Computed values

| crystal | symmetry | method | formation energy [eV per atom] |
|---|---|---|---|
| RuRe8W | Amm2 | r²SCAN | 0.0 |
| TiMgN2 | R-3m | r²SCAN | -1.6 |
| Cu2Nd2O5 | Pbam | r2SCAN+U | -2.4 |
| AlBe2MgAgTe5 | P1 | r2SCAN+rVV10 | -0.5 |